According to HSE06 on r2SCAN geometries, a Zn atom (bonded to 4 O; 3.51 Å from the defect) at an O vacancy (charge 0; the missing O was bonded to 1 In, 1 Ga and 2 Zn; nearest metals Ga at 1.6 Å, In at 1.6 Å, Zn at 2.7 Å, Zn at 2.9 Å and Ga at 3.1 Å) in a-In–Ga–Zn–O with cation ratio In:Ga:Zn = 1:1:2 (remark: such values missed their lab check; a learned potential made the glass; the sign means little, as η is near 1) has a ⁶⁷Zn NMR quadrupolar coupling parameter C_Q of 19.1 MHz.